Computed values

LDA predicts that the In5 N4 P1 (11-20) surface [R3m, No. 160] (d_slab = 7.2 Å) has a surface energy of 1.13 J m⁻².
r2SCAN gives the tetragonal double perovskite Sr₂ZnWO₆ (1 0 0) surface (d_slab = 8.3 Å) a surface energy of 1.26 J m⁻².
EAM (force field) gives the Al3 Ta2 (1 0 0) surface [Fdd2, No. 43] (d_slab = 9.1 Å) a surface energy of 0.87 J m⁻².
PBEsol predicts that the Al1 Gd1 Ni1 (10-10) surface [P-62m, No. 189] (d_slab = 11.8 Å) has a surface energy of 1.57 J m⁻².
LDA predicts that the Ga1 S1 (0 0 1) surface [Pnnm, No. 58] (d_slab = 10.9 Å) (remark: doubtful: it includes the strain energy of another functional's geometry) has a surface energy of 0.74 J m⁻².
r2SCAN predicts that the Ru1 V2 (11-20) surface [P-3m1, No. 164] (d_slab = 10.3 Å) has a surface energy of 2.95 J m⁻².
PBEsol predicts that the Au1 La1 N1 (1 0 0) surface [P4/nmm, No. 129] (d_slab = 7.3 Å) has a surface energy of 1.31 J m⁻².
PBEsol predicts that the H1 Lu1 O1 Se1 (1 0 0) surface [P2₁/m, No. 11] (d_slab = 10.1 Å) has a surface energy of 0.52 J m⁻².
SevenNet-l3i5 (machine-learned potential) predicts that the Ge2 Hf3 (1 0 1) surface [P4/mbm, No. 127] (d_slab = 4.9 Å) has a surface energy of 1.77 J m⁻².
HISS predicts that the Ag1 Pd2 Sc2 (1 0 0) surface [P4/mbm, No. 127] (d_slab = 11.0 Å) (remark: doubtful: it includes the strain energy of another functional's geometry) has a surface energy of 1.43 J m⁻².
AM05 predicts that the (010) surface of Y4AlCl5 [C2/m] (5.6 Å film) (remark: doubtful: it includes the strain energy of another functional's geometry) has a surface energy of 0.71 J m⁻².
PBEsol predicts that the Co1 Fe2 (1 1 0) surface [I4/mmm, No. 139] (d_slab = 5.9 Å) has a surface energy of 2.79 J m⁻².
PBEsol predicts that the Nb5 Ta6 (1 0 0) surface [C2/m, No. 12] (d_slab = 5.9 Å) has a surface energy of 2.87 J m⁻².
HISS gives the (100) surface of PdAg8 [I4/mmm] (8.6 Å film) (remark: doubtful: it includes the strain energy of another functional's geometry) a surface energy of 0.98 J m⁻².
HSE06 gives the (110) surface of AgBi3O4Br2 [Amm2] (3.9 Å film) (remark: doubtful: it includes the strain energy of another functional's geometry) a surface energy of 0.39 J m⁻².
PET-OMAD-S (machine-learned potential) predicts that the La1 Mg1 Pd4 Sc2 (11-20) surface [R-3m, No. 166] (d_slab = 9.1 Å) has a surface energy of 1.14 J m⁻².
PBEsol+SOC gives the Ni1 Rh1 Sb2 Ti2 (11-20) surface [R3m, No. 160] (d_slab = 4.2 Å) a surface energy of 1.49 J m⁻².
r2SCAN+SOC predicts that the Ge4 Ta3 Zr2 (0 1 0) surface [P2₁/c, No. 14] (d_slab = 3.5 Å) (remark: doubtful: it includes the strain energy of another functional's geometry) has a surface energy of 2.19 J m⁻².
HISS predicts that the (110) surface of InGaSb2 [Pmc21] (11.6 Å film) (remark: doubtful: it includes the strain energy of another functional's geometry) has a surface energy of 0.45 J m⁻².
r2SCAN gives the (100) surface of LaPt2B2C [I4/mmm] (7.7 Å film) a surface energy of 1.82 J m⁻².
PBEsol gives the As1 Ca2 P1 Sn2 (1 1 0) surface [P4mm, No. 99] (d_slab = 8.9 Å) a surface energy of 0.48 J m⁻².
PBEsol gives the Ca1 Sc1 Se2 (11-20) surface [R-3m, No. 166] (d_slab = 3.9 Å) a surface energy of 0.82 J m⁻².
TM gives the (110) surface of MnRhNiAl [F-43m] (6.2 Å film) (remark: doubtful: it includes the strain energy of another functional's geometry) a surface energy of 2.32 J m⁻².
PET-OMat-S (machine-learned potential) gives the Ca1 In4 Ni1 (1 1 0) surface [Cmcm, No. 63] (d_slab = 8.5 Å) a surface energy of 0.68 J m⁻².